Computed values

removal of one hydrogen atom from an isolated SO(OH)2 molecule to leave SO2(OH), parent molecule: sulfurous acid; CCSD(T)//ωB97X-D3(BJ) (remark: not checked against measurements); bond dissociation energy at 0 K 3.73 eV
gaseous Si(OH)(OEt)2, name: diethoxo(hydroxo)silicon; B2GP-PLYP-D3(BJ)//ωB97X-D3(BJ) (remark: not checked against measurements); vertical IE 7.55 eV; AIE 5.98 eV; EA_v 0.40 eV; EA_adiab 1.33 eV; vertical detachment energy of the anion 2.34 eV
bond scission of adsorbed Ir(CH2CHCH2)2 that gives Ir(CH2CHCH2)(CH2CCH2)* and H* on iridium (111); harmonic transition-state theory on rev-vdW-DF2 (remark: this method missed its lab check on barriers; the barrier may be far too high, as the path may not begin at the reactant's lowest pose); log10 of the rate constant of the forward reaction in s⁻¹ at 200 °C 9.0; log10 of the rate constant of the forward reaction in s⁻¹ at 300 °C 9.8; log10 of the rate constant of the forward reaction in s⁻¹ at 400 °C 10.3; base-10 logarithm of the per-site reverse rate constant in s⁻¹ at 300 °C and unit coverages 6.3
the gas-phase silylation B(CH3)3 + SiH4 → CH3B(CH3)SiH3 + CH4; ωB97X-D3(BJ); distance between the newly bonded B and Si atoms in the first product 2.03 angstrom; BO_Mayer(B–Si) of the new bond in product 1 0.97; Hirshfeld atomic charge of boron in product 1 0.11 e; r_H–C (new bond in product 2) 1.10 angstrom; MBO of the newly formed H–C bond in product 2 1.00
otherwise hydrogen-covered 4H-SiC(11-20), reaction Cl* → Cl(g) (desorption of a radical) at a surface Si atom, a neighbouring C bears H, 1.07 nm² cell; ωB97M-V//r²SCAN+rVV10 (remark: not checked against measurements); desorption energy (E_des) 5.09 eV
Mo(NH2)(CO)3* dissociation to Mo(NH)(CO)3* and H* on the Mo/N termination of β-Mo2N(001); RPBE//rev-vdW-DF2 (remark: this method puts whole depositions too far uphill); energy change of the surface reaction, each species adsorbed on its own -0.02 eV
neutral Be atom interacting with a neutral Cs atom in vacuum, lowest electronic state found, spin-unrestricted; scalar-relativistic ωB97M-V (remark: unlike r2SCAN's); net number of unpaired spins at a separation of 0.45 Å 1; net number of unpaired spins at a separation of 0.5 Å 1; net number of unpaired spins at a separation of 2 Å 1
V_O defect in the interface region of a-HfO2 on a-InGaZn4O7, 4.0 Å into the amorphous InGaZn4O7 from interface 1, at a site bonded to 1 In + 3 Zn; DFT-HSE06 (remark: one site in one model; the glass itself may hold the carrier; a nearby site is lower; a lower state of another sort isn't counted; not converged with the cell's size; a lower structure may be missing; this method missed its lab check; includes rebonding); configuration-coordinate difference ΔQ between the +2 and 0 charge states 27.5 amu^½ Å
rhombohedral ordered PbZr0.5Ti0.5O3 (No. 160), interstitial nickel, with the pure elements as reservoirs; r²SCAN with HSE06 band edges (remark: a lower state may be missing; not checked against measurements); defect formation enthalpy with the Fermi energy at midgap 0.92 eV; ground-state defect charge for E_F − E_V = E_g/2 2 e
amorphous In2O3, O atom (bonded to 4 In; 3.44 Å from the defect) at an O vacancy (charge +2; the missing O was bonded to 3 In; nearest metals In at 2.2 Å, In at 2.6 Å, In at 2.7 Å, In at 3.4 Å and In at 3.7 Å); DFT-r2SCAN (remark: not checked against measurements; a learned potential made the glass; includes a lasting rearrangement of the glass; without the cell's charged background, about 0.2 eV higher per unit of positive charge; with the core hole its sign may differ); O 1s XPS binding energy shift (initial-state approximation) referenced to the mean of all O sites in the defect-free film 0.69 eV; initial-state ΔBE(O 1s) vs. the same atom without the defect 0.31 eV
reaction CH3CH2CH* → CH3CH2C* + H* on Si-terminated ZrSi2(021) (axes c < a < b); r²SCAN+rVV10//rev-vdW-DF2 (remark: not checked against measurements); energy change of the surface reaction, each species adsorbed on its own -0.38 eV
h-BN-like Al0.67Sc0.33N with 33.3% Ga substitution on the cation sublattice, layers constrained to be planar, stress-free, one quasi-random Sc16Al16Ga16N48 cell; DFT (LDA) (remark: not checked against measurements); energy relative to the wurtzite-type (B4) structure 116.5 meV per formula unit
bare Cu(111), ordered monolayer of the thiol C8H18S (R-SH → RS* + ½ H2, R = octyl), 5.21 molecules per nm², 2 per cell; r²SCAN+rVV10 on rev-vdW-DF2 geometries (remark: not checked against measurements; without the metal adatoms that real thiolates bind); reaction energy per molecule relative to the uncoated surface and gas-phase molecules (negative = favorable) -1.92 eV
the reaction Rh(EtCp)(cod)(g) + 39/2 HCHO(g) → Rh(s) + 39/2 CO(g) + 15 CH4(g), cod: 1,5-cyclooctadiene; CCSD(T) with measured sublimation enthalpies; ΔH(298 K) of reaction -13.59 eV
wurtzite GaN in which Mg replaces 2.08% of the cations and O replaces 2.08% of the anions, stress-free, one quasi-random Ga47MgN47O cell, uniform polarization reversal through the layered hexagonal structure; HSE06 on r²SCAN+rVV10 geometries (remark: not checked against measurements); transition-state energy for polarization switching, relative to the initial polar state 468.5 meV per formula unit
an isolated pair of neutral N and Bi atoms, lowest electronic state found, head-on collision, by centre-of-mass energy; scalar-relativistic ωB97M-V (remark: not checked against measurements); minimum interatomic separation R_min in a collision at 1000 eV 0.4918 angstrom; minimum interatomic separation R_min in a collision at 3000 eV 0.3273 angstrom
4H-SiC (P63mc), Nb on C's site, 4H polytype, quasi-cubic (k) C site, charge +2, 1 unpaired electron, Nb relaxed off the site, no free-carrier scattering, 1e20 defects/cm³, averaged over directions; HSE06 (partly with r²SCAN force constants) + T-matrix and Boltzmann transport (remark: the same calculation in r2SCAN missed its lab check on dopants that give free carriers; the defect's scattering is probably a little low; leaves out scattering by the defect's spin or reorientation; from a small supercell, whose images affect the defect strongly); lattice thermal conductivity (LTC) at T = 200 K 226 W m⁻¹ K⁻¹; lattice thermal conductivity (LTC) at T = 400 K 106 W m⁻¹ K⁻¹; lattice thermal conductivity (LTC) at T = 600 K 75.4 W m⁻¹ K⁻¹
a-InZnO (In:Zn = 1:1), O atom (of a hydroxyl; neighbours Zn at 1.96 Å (which has 4 O), Zn at 2.03 Å (5 O), Zn at 2.04 Å (4 O); H at 1.031 Å; 1.03 Å from the defect) at interstitial H (charge -1; as a hydroxyl; nearest metals Zn at 2.5 Å, Zn at 2.6 Å, Zn at 2.7 Å, In at 2.8 Å and Zn at 3.0 Å); LAK on r²SCAN geometries (remark: such values missed their lab check; a learned potential made the glass; it may ionize in a larger cell; metals trap two of the electrons, and in HSE06 such forms are almost never as stable as charge +1; includes a lasting rearrangement of the glass); C_Q(¹⁷O) -3.02 MHz; EFG tensor asymmetry 0.42
single W adatom on Mo(110) with Sn in a quarter of its top layer; r²SCAN+rVV10 (remark: the added element's arrangement is assumed); d_TS(ad–Mo), shortest, lowest-barrier hop 2.20 angstrom; height above the topmost atom of the clean surface at the saddle point of the lowest-barrier hop 1.42 angstrom; net Bader charge at the saddle point of the lowest-energy hopping path -0.05 e; abs(μ_spin) on the adatom (Hirshfeld, easiest-hop saddle) 1.07 Bohr magnetons
single Ag atom on freestanding 1H-WSe2 monolayer with an Se divacancy formed by removing the top and bottom Se atoms of one column, where it lands, in a periodic sheet of 79 atoms; HSE06+rVV10 on r²SCAN+rVV10 geometries; energy of the highest occupied state referenced to the atom-side vacuum level -4.70 eV; E_LUMO − E_vac (atom side) -3.83 eV
HCO(ads) → CH(ads) + O(ads) on NiAl(110) with mixed Al/Ni termination; optB88-vdW//rev-vdW-DF2 (remark: not checked against measurements); energy change of the surface reaction, each species adsorbed on its own -1.11 eV
unsupported (101) nanosheet comprising 8 cationic layers of orthorhombic Pca21-ZrO2, polar axis c, with 3 HF taken up on each face per 37 Å² cell; r²SCAN+rVV10 (remark: not checked against measurements; it may have no barrier to the lower form; only metastable); mean bond length of F bound to 1 cation (at the polarization's positive face) 2.03 Å; mean Bader charge of F bound to 1 cation (at the polarization's positive face) -0.77 e; mean d(M–F_2c) at the P⁺ surface 2.19 angstrom; average Bader charge of 2-fold coordinated F on the positive polar surface -0.78 e; mean d(M–O_3c) at the P⁺ surface 2.09 angstrom; average Bader charge of 3-fold coordinated O on the positive polar surface -1.32 e
amorphous Si3N4 with 4.3 NH2 and 4.3 NH per 100 Å² of surface, reaction N-H* + Ru(tmm)(CO)3 → N-Ru(CO)3(tmm·H)* (Ru(tmm)(CO)3 = tricarbonyl(trimethylenemethane)ruthenium), 1.16 nm² cell, gas at 10 Pa; transition-state theory on ωB97M-V//r²SCAN+rVV10 (remark: r2SCAN+rVV10 missed its lab check on sticking probabilities; its edge-sharing tetrahedra may be unusually reactive; one patch of a glass that a learned potential made; the adsorbed and transition states count from slightly different forms of the surface; the product can fall back, so it assumes a further step that takes 1 s; the reference surface relaxed to a lower form; the saddle may be that of another motion; the slab has a lower form; with estimated vibrations); log10 of net reaction events per site per second at 150 °C, disregarding competing reactions -8.9; log10 of net reaction events per site per second at 250 °C, disregarding competing reactions -9.8; log10 of net reaction events per site per second at 350 °C, disregarding competing reactions -10.4; log10 of net reaction events per site per second at 450 °C, disregarding competing reactions -10.8
Si(100)-(2×1), with one H on each dimer atom, reaction SiH4 → SiH3* + H* (opening one of the surface's Si-Si bonds), 1.18 nm² cell, gas at 10 Pa; transition-state theory on rev-vdW-DF2//r²SCAN+rVV10 (remark: this method missed its lab check on sticking probabilities); Arrhenius activation energy at 250 °C, relative to the adsorbed state 2.21 eV; decadic logarithm of the rate coefficient in s⁻¹ for reaction out of the adsorbed state at 250 °C -9.1; log10 of the back-reaction rate constant in s⁻¹ at 250 °C -8.4; base-10 logarithm of the reactive sticking coefficient, 250 °C -22.1